formula & symmetry & functional & remark & result \\
\hline
FrY(BH4)4 & #88 & r²SCAN & - & me* 2.20 m_e \\
PtSn5Se4 & I4/mmm & r2SCAN+rVV10 & - & unscreened free-carrier plasma energy ħω_p 3.82 eV; lowest principal unscreened plasma frequency 2.24 eV; lowest volume plasmon energy Ep 15.88 eV; −ε1/ε2 at 633 nm 0.06; solar absorptance at zero transmittance 39 %; T_lum (film thickness 10 nm) 16 % \\
PuSe2 & P4/nmm & r²SCAN & - & abs. cross section per particle volume (small sphere in water, 400–700 nm) 23 μm²/μm³; abs. cross section per particle volume (small sphere in water, 700–1350 nm) 7.2 μm²/μm³ \\
MnPdO4 & #12 & r2SCAN+U+rVV10 & - & me* 1.10 m_e \\
VW4Al & #12 & r²SCAN & - & V 3d partial density of states at the Fermi level per eV per V atom 0.76; W 5d partial density of states at the Fermi level per eV per W atom 0.34; Al 3p partial density of states at the Fermi level per eV per Al atom 0.12 \\
CoAsO4 & I41md & GW (G₀W₀@r2SCAN) & - & computed direct gap Eg^dir 2.17 eV; Z_VBM 0.68; Z factor at the conduction band edge 0.70; computed band gap in the presence of spin-orbit coupling 2.12 eV; computed smallest direct gap including spin–orbit coupling (SOC) 2.18 eV \\
CsRb2CdCl5 & I4/mcm & r2SCAN+rVV10 & - & me* 0.57 m_e \\
CuAuTe4 & P2/c & HSE & - & computed band gap in the presence of spin-orbit coupling 0.00 eV \\
LaCu6Au6 & #71 & r²SCAN & - & electric field gradient Vzz at La 2.05 ×10²¹ V/m²; quadrupole asymmetry parameter for lanthanum 0.48; absolute value of eQV_zz/h at the lanthanum nucleus 10.2 MHz; frequency of the uppermost La NQR line 2.13 MHz \\
ErFe4B & P6/mmm & r²SCAN & 4f moments left out & volume dependence of the magnetic moment, ∂ln m/∂ln V 0.78; modulus of hydrostatic compression 155 GPa \\
Ca3AgBi3 & C2/m & r2SCAN+rVV10 & - & Ca 3d partial density of states at the Fermi level per eV per Ca atom 0.060; Ag 4d partial density of states at the Fermi level per eV per Ag atom 0.015; Bi 6s partial density of states at the Fermi level per eV per Bi atom 0.006; Bi 6p partial density of states at the Fermi level per eV per Bi atom 0.13 \\
LiLa3B2O8 & #164 & r²SCAN & - & volume per atom 11.0 Å^3/atom \\
TlLuP2S6 & P21 & r2SCAN+SOC & - & valence-band spin splitting Δv 0.00 meV; spin-splitting parameter α of the valence band 0.07 eV Å; conduction-band spin splitting Δc 0.00 meV; k-linear conduction-band spin-splitting coefficient 0.06 eV Å \\
KCaPuF6 & #163 & r2SCAN+U & - & formation energy per atom -3.83 eV/atom \\
Bi2Se & #164 & r2SCAN+rVV10 & - & lightness (L*) 85; a* -5; CIE b* -2; C* 6 \\
Na2SrZn2S4 & #12 & r²SCAN & - & average volume of sodium atoms by Bader partitioning 10.2 Å^3; average volume of strontium atoms by Bader partitioning 17.9 Å^3; average volume of zinc atoms by Bader partitioning 13.9 Å^3; average volume of sulfur atoms by Bader partitioning 34.8 Å^3 \\